NbMnSn4 (P6222, no. 180) by r²SCAN => Sn 5p electron count per atom (filled states) 2.6, occupied Sn 5p band center relative to the Fermi level -3.13 eV
NiAlON (P4/nmm) by r²SCAN => Ni 3d electron count per atom (filled states) 8.5, occupied Ni 3d band center relative to the Fermi level -2.56 eV, Al 3p electron count per atom (filled states) 0.8, occupied Al 3p band center relative to the Fermi level -7.88 eV, O 2p electron count per atom (filled states) 5.1, occupied O 2p band center relative to the Fermi level -7.93 eV
skutterudite Sn3Ir2Te3 by r²SCAN+rVV10 => Te 5s electron count per atom (filled states) 1.8, barycentre of the filled part of the Te 5s band referenced to the valence band edge Ev -11.92 eV, Te 5p electron count per atom (filled states) 4.2, barycentre of the filled part of the Te 5p band referenced to the valence band edge Ev -3.57 eV
Ba2Cu4GaGe3 (P-4m2, no. 115) by r²SCAN => Ga 4p electron count per atom (filled states) 2.4, occupied Ga 4p band center relative to the Fermi level -2.77 eV, Ge 4s electron count per atom (filled states) 1.6, occupied Ge 4s band center relative to the Fermi level -8.24 eV, Ge 4p electron count per atom (filled states) 3.4, occupied Ge 4p band center relative to the Fermi level -2.42 eV
Pt4CuSn (C2/m, no. 12) by r²SCAN => Sn 5p electron count per atom (filled states) 2.7, occupied Sn 5p band center relative to the Fermi level -4.99 eV
LaPd6Au6 (Immm) by r²SCAN => Au 5d electron count per atom (filled states) 9.7, occupied Au 5d band center relative to the Fermi level -4.09 eV
Cu6ZnGa2 (C2/m) by r²SCAN => Cu 3d electron count per atom (filled states) 9.8, occupied Cu 3d band center relative to the Fermi level -3.47 eV, Zn 3d electron count per atom (filled states) 10, occupied Zn 3d band center relative to the Fermi level -7.86 eV, Ga 4s electron count per atom (filled states) 1.3, occupied Ga 4s band center relative to the Fermi level -7.24 eV
La8In2Ga (Immm, no. 71) by r²SCAN => La 5d electron count per atom (filled states) 2.2, occupied La 5d band center relative to the Fermi level -1.14 eV, La 4f electron count per atom (filled states) 0.1, occupied La 4f band center relative to the Fermi level -0.81 eV, In 5s electron count per atom (filled states) 1.1, occupied In 5s band center relative to the Fermi level -5.34 eV
Tl6PuBr8 (P-31m, no. 162) by r²SCAN+U => Br 4p electron count per atom (filled states) 5.3, barycentre of the filled part of the Br 4p band referenced to the valence band edge Ev -4.37 eV
Pd2VAl (P4/mmm) by r²SCAN => Pd 4d electron count per atom (filled states) 9.3, occupied Pd 4d band center relative to the Fermi level -3.95 eV, V 3d electron count per atom (filled states) 3.8, occupied V 3d band center relative to the Fermi level -1.29 eV, Al 3p electron count per atom (filled states) 2.2, occupied Al 3p band center relative to the Fermi level -4.42 eV
BaNi2Rh (R-3m, no. 166) by r²SCAN => Ba 5p electron count per atom (filled states) 6.0, occupied Ba 5p band center relative to the Fermi level -13.51 eV, Ni 3d electron count per atom (filled states) 8.9, occupied Ni 3d band center relative to the Fermi level -1.73 eV, Rh 4d electron count per atom (filled states) 8.5, occupied Rh 4d band center relative to the Fermi level -2.49 eV
Y11Ni4Al9 (Cmmm) by r²SCAN => Y 4d electron count per atom (filled states) 2.2, occupied Y 4d band center relative to the Fermi level -2.03 eV, Ni 3d electron count per atom (filled states) 8.9, occupied Ni 3d band center relative to the Fermi level -2.02 eV, Al 3p electron count per atom (filled states) 2.3, occupied Al 3p band center relative to the Fermi level -2.11 eV